Simulation summary

| Formula | Symmetry | System | Functional | Result | experiment |
|---|---|---|---|---|---|
| Y2Se3 | C2/m | - | r²SCAN | length of lattice vector a 7.102 Å; unit-cell parameter b 12.29 Å; lattice parameter c 7.035 Å; mass density 4.761 g/cm^3; mean distance to the closest neighbouring atom 2.845 Å; β (conventional cell) 109.5 ° | Y2Se3 (Fddd): density = 5.13 g/cm³ |
| monoclinic Ti3CuAl2 | P2/m | - | r²SCAN | length of lattice vector a 4.794 Å; unit-cell parameter b 2.855 Å; lattice parameter c 6.737 Å; mass density 4.704 g/cm^3; mean distance to the closest neighbouring atom 2.686 Å; β (conventional cell) 91.29 ° | - |
| tetragonal Sc2NbZn | P4/mmm | - | r²SCAN | length of lattice vector a 3.124 Å; lattice parameter c 8.000 Å; mass density 5.278 g/cm^3; mean distance to the closest neighbouring atom 2.936 Å | - |
| Sc2InAl2N5 | C2/m | - | r²SCAN | length of lattice vector a 10.15 Å; unit-cell parameter b 3.107 Å; lattice parameter c 7.624 Å; mass density 5.223 g/cm^3; mean distance to the closest neighbouring atom 2.094 Å; β (conventional cell) 119.6 ° | - |
| Sc2SSe2 | Immm | +3% biaxial strain in the (001) plane | r²SCAN | length of lattice vector a 3.850 Å; unit-cell parameter b 5.565 Å; lattice parameter c 11.33 Å; mass density 3.831 g/cm^3; mean distance to the closest neighbouring atom 2.653 Å; shortest S–neighbor distance in the first coordination shell 2.633 Å | - |
| tetragonal Nb3B2 | P4/mbm | - | PBEsol | length of lattice vector a 6.167 Å; lattice parameter c 3.269 Å; mass density 8.025 g/cm^3; mean distance to the closest neighbouring atom 2.217 Å | a = 6.185, c = 3.28 Å (tetragonal), density = 8 g/cm³ (X-ray) |
| trigonal Ga5AlP2Sb4 | P3m1 | - | r²SCAN | length of lattice vector a 4.189 Å; lattice parameter c 20.54 Å; mass density 4.920 g/cm^3; mean distance to the closest neighbouring atom 2.516 Å | - |
| orthorhombic Y2CuAgSn | Amm2 | at 6 GPa | r²SCAN | length of lattice vector a 3.486 Å; unit-cell parameter b 4.346 Å; lattice parameter c 13.85 Å; mass density 7.409 g/cm^3; mean distance to the closest neighbouring atom 2.758 Å; shortest Ag–neighbor distance in the first coordination shell 2.578 Å | - |
| rhombohedral Bi2Te3 | - | - | r²SCAN+D3(BJ) | length of lattice vector a 4.393 Å; lattice parameter c 31.37 Å; mass density 7.607 g/cm^3; mean distance to the closest neighbouring atom 3.098 Å; shortest Te–neighbor distance in the first coordination shell 3.059 Å; longest Te–neighbour distance in the first coordination sphere 3.255 Å | a = 4.35 Å, density = 7.857 g/cm³ (tellurobismuthite, calculated from X-ray cell) |
| monoclinic WF5 | C2/c | +1.2% biaxial strain in the (001) plane | r²SCAN+rVV10 | length of lattice vector a 9.464 Å; unit-cell parameter b 4.984 Å; lattice parameter c 7.552 Å; mass density 5.734 g/cm^3; mean distance to the closest neighbouring atom 1.879 Å; shortest W–neighbor distance in the first coordination shell 1.858 Å | - |
| orthorhombic In2Ga2N3As | Pmm2 | +2.4% biaxial strain in the (010) plane | r²SCAN | length of lattice vector a 3.563 Å; unit-cell parameter b 3.551 Å; lattice parameter c 10.36 Å; mass density 6.159 g/cm^3; mean distance to the closest neighbouring atom 2.125 Å; shortest N–neighbor distance in the first coordination shell 2.033 Å | - |
| CdHgS2 | P-4m2 | - | HSE06 | length of lattice vector a 4.179 Å; lattice parameter c 11.79 Å; mass density 6.085 g/cm^3; mean distance to the closest neighbouring atom 2.554 Å; shortest Cd–neighbor distance in the first coordination shell 2.549 Å; longest Cd–neighbour distance in the first coordination sphere 2.551 Å | - |